DFT results

1. aqueous cleavage of the Si-O bond of Si(CH2SiH3)(OH)2-OSiH3 (a cluster model of a low-k film or a silane's monolayer) by F⁻, 3 additional explicit H₂O, etchant at 1 mol L⁻¹, associative reaction path: LC-ωPBE-D3(BJ)/SMD//B3LYP-D4 (remark: this method missed its lab check; the change with temperature is unreliable) log₁₀(k_TST/s⁻¹) per bond (80 °C, [etchant] = 1 M) -0.2
2. acidic Si–O hydrolysis (cluster: Si(OH)F2-OSi(OH)3, model for: SiO2, etchant: aq. H3O⁺), 3 additional explicit H₂O, etchant at 1 mol L⁻¹, associative reaction path: PBE0-D3(BJ)/SMD//B3LYP-D4 (remark: this method missed its lab check; the change with temperature is unreliable; probably too high, as the hydronium must stay beside the bond) log₁₀(k_TST/s⁻¹) per bond (80 °C, [etchant] = 1 M) 0.3, log₁₀(k_TST/s⁻¹) per bond (160 °C, [etchant] = 1 M) 0.6
3. the aqueous cleavage of the Si-O bond of Si(OH)3-OSi(OH)3 (a cluster model of SiO2) by F⁻, 2 further explicit waters, etchant at 1 mol/L, associative path: r2SCAN-D4/SMD//B3LYP-D4 (remark: this method missed its lab check; the change with temperature is unreliable) log₁₀(k_TST/s⁻¹) per bond (80 °C, [etchant] = 1 M) 3.9
4. the aqueous cleavage of the Mo-O bond of MoO2(OH)-OMoO2OH (a cluster model of MoO3) by water, 3 further explicit waters, in pure water, hydrolysis: LC-ωPBE-D3(BJ)/SMD//B3LYP-D4 (remark: this method missed its lab check; the change with temperature is unreliable; rough, as its top isn't a saddle; the metal has fewer neighbors than in many solids, so may react far more easily than its film; the metal may hold too few waters; ωB97M-V's barriers on metals are below measured ones; forms with a further bridge, which can be much lower, were left out) lg(k/s⁻¹) per bond from Eyring theory in pure H2O at 80 °C 8.0, lg(k/s⁻¹) per bond from Eyring theory in pure H2O at 160 °C 6.9